Simulation summary

Within HSE06, the O_{i}–O_{C} complex in 4H-SiC (lowest-energy configuration for each charge state) (remark: not checked against measurements) is found to have a relaxation volume ΔV_rel of the 0 charge state of 9.8 Å³, a biaxial strain coefficient of the formation energy, (001) plane, tensile strain positive, charge state q = 0 of -255 meV/%, a rate of change of the formation energy with uniaxial-stress tensile strain along [100], q = 0, lowest value over orientations of -145 meV/% and a dE_f/dε for uniaxial stress ∥ [100] (ε > 0 in tension, q = 0, max. over orientations) of -13 meV/%.
Within BEEF-vdW on rescaled rev-vdW-DF2 geometries, Zn in place of one Rh atom 4.5 Å below the stepped Rh(211) surface (remark: the same calculation in rev-vdW-DF2 missed its lab check on pure metals) is found to have a substitution energy E_sub (Zn on the Rh site, elemental solid reference states) of -0.40 eV.